Computed values

zinc-blende ZnSe (F-43m), (110) surface | the study of adsorption in HSE06+D4 (starting from r2SCAN's structures) | adsorption energy E_ads of CO calculated using HSE06 with the D4 dispersion correction: -0.38 eV
NbTi₅C₃ (#12) | r2SCAN | area-averaged γ of the equilibrium crystal shape (ECS): 2.079 J/m^2 | flatness of the equilibrium crystal shape: 1.26 | degree of elongation of the equilibrium particle shape: 1 | Wulff crystal sphericity: 0.86 | formation energy of a 5-nanometer particle: -0.448 eV per atom
DyKO₂ (#166) | r2SCAN (remark: 4f moments left out) | magnetic moment: 0.00 μB/atom
Zr6C2O (Pnnm), (012) surface | r2SCAN | vacuum work function: 3.09 eV